Simulation summary

[r2SCAN+D3(BJ)-ATM] Sc3Rh2Ag (P4/mmm), (110) surface, 6.8 Å film: work function = 3.8 eV
[r2SCAN] rhombohedral InGa4PSb4 (R3m), neutral P_Sb (site 3 of 4), relative to the pure elements, supercell of 30 atoms: ΔE_f = -0.2 eV
[MACE-MPA-0 (machine-learned potential)] La2ScPt4Ga3 (P-4m2), neutral Sc-on-Pt antisite (site 2 of 3), 30-atom cell, from the pure elements: ΔE_f = 0.7 eV
[PBEsol] orthorhombic HfCoAs (Pnma), (100) surface plane, 9.6 Å slab: specific surface energy = 2.3 J/m2
[HSE06] cubic HfNbMnCo (F-43m): largest local spin magnetic moment μ_spin = 1.715 Bohr magnetons
[GW (G0W0 from r2SCAN)] InGaAl8P8Sb2 (C2): calculated band gap = 1.2 eV
[r2SCAN+rVV10] tetragonal Zr2Ni2GaSb (I-42d) (remark: doubtful): average electron effective mass = 0.65 m_0
[LDA] MoCo2Pt, film, in (100) orientation,, roughly 7 Å in thickness, outermost Co sites occupied by Rh: calculated band gap = 0.0 eV
[r2SCAN] tetragonal TiAgAl2 (I-4m2), neutral Ag_Al (site 1 of 2), relative to the pure elements, supercell of 36 atoms: ΔE_f = 1.1 eV
[optB88-vdW] monoclinic Ti2SnS4Te2 (Cm): E_f = -1.0 eV/atom
[HISS] rhombohedral SrCaNCl (R3m), (11-20) surface plane, 11.2 Å slab: ionisation energy = 3.4 eV
[PBEsol] trigonal Ni2AgAl3 (P3m1): elastic constant C33 = 266.0 GPa, elastic constant C44 = 45.57 GPa, Poisson's ratio (Voigt–Reuss–Hill average) = 0.336, longitudinal sound velocity v_l (polycrystalline) = 5.577 km/s, isotropic aggregate V_S = 2.774 km/s, Debye temperature from elastic wave velocities = 387.2 K
[PBEsol] rhombohedral Y2MnZrS6 (R3), neutral Zr_Y (site 2 of 2), relative to the pure elements, supercell of 30 atoms: ΔE_f = 1.5 eV
[PET-OMat-S (machine-learned potential)] orthorhombic TiMnGe (Ima2), Sc_Ti (11-fold site), 1/12 substitution: ΔE_sub = 0.2 eV
[r2SCAN] cubic VRh3 (Pm-3m), (111) surface plane, 8.7 Å slab: DOS near E_F (about ±0.2 eV) = 1.047 states/eV per atom
[PBEsol] Cr3Ga4 (C2/m): DOS near E_F (about ±0.4 eV) = 0.713 states/eV per atom